monoclinic HfO2 (P21/c), Si on Hf's site next to interstitial Cu, charge 0, spin 1/2, about C1 symmetry, nucleus: Cu with 5 O at 2.02 to 2.23 Å, 1 Si at 2.16 Å and 2 Hf at 2.71 to 2.81 Å, part of the defect and with the most spin by r2SCAN on HSE06 geometries (remark: transition-metal guests' couplings missed their lab check; the orbital term is left out, and may be large) => axial ⁶³Cu hyperfine coupling b (A∥ = a + 2b) 161 MHz